With r2SCAN, we obtain for the (111) facet of C15 SrPd₂ (terminated by half a layer of Pd, with Sr beneath) a vacuum work function of 2.48 eV. With r2SCAN, we obtain for the (101) surface of TaAgAu in P4/nmm (ending in half a plane of Au over TaAg) a vacuum work function of 4.30 eV. Calculations on the (111) surface of L12 ScPt3 in Pm-3m (ending in ScPt3 over ScPt3) with r2SCAN yield a vacuum work function of 4.85 eV. Calculations on the (001) facet of Ag₄Cu₃F₁₀ in I4/mmm (AgF-terminated, with CuF₂ and AgF beneath) with r2SCAN yield a vacuum work function of 4.90 eV. Calculations on the (110) surface of Ti3WIr2 in Cmmm (ending in Ir over Ti and Ir) with r2SCAN yield a vacuum work function of 4.13 eV. Calculations on the (100) facet of fluorite europous fluoride (terminated by half a layer of Eu, with 2 F beneath) with r2SCAN yield a vacuum work function of 2.57 eV. With r2SCAN+rVV10, we obtain for the (100) surface of MnAsS4 in C2/m (ending in 2 S over MnAs) a vacuum work function of 5.72 eV. Calculations on the (011) facet of Y₄PdAu₃ in Pmm2 (terminated by half a layer of Au, with Y beneath) with r2SCAN yield a vacuum work function of 3.21 eV. With r2SCAN, we obtain for the (001) surface of VRh2Zn in Pmmm (ending in Rh over Rh and 2 V) a vacuum work function of 4.39 eV. Calculations on the (010) surface of LaCrSb3 in Pbcm (ending in Sb over half a plane of La2Sb2 and 2 Cr) with r2SCAN+rVV10 yield a vacuum work function of 4.28 eV. Calculations on the (111) facet of PtSbSe in P2₁3 (terminated by half a layer of Se, with 3 Sb beneath) with r2SCAN yield a vacuum work function of 4.69 eV. Calculations on the (0001) facet of NbMnSi in P6̄2m (Mn₃Si₂-terminated, with Nb₃Si beneath) with r2SCAN yield a vacuum work function of 4.24 eV. With r2SCAN, we obtain for the (101) facet of γ-CuTi-type ZrAg (Ag-terminated, with Ag beneath) a vacuum work function of 3.99 eV. Calculations on the (111) facet of GeSi₇ in P4̄3m (terminated by 4 Si, with GeSi₃ beneath) with r2SCAN yield a vacuum work function of 4.73 eV. Calculations on the (103) facet of HfNiCuSi₂ in I4̄m2 (Cu-terminated, with Si beneath) with r2SCAN yield a vacuum work function of 4.36 eV. With r2SCAN, we obtain for the (100) facet of Ti₂Cu₃ in P4/nmm (Ti₂Cu₃-terminated, with Ti₂Cu₃ beneath) a vacuum work function of 3.87 eV.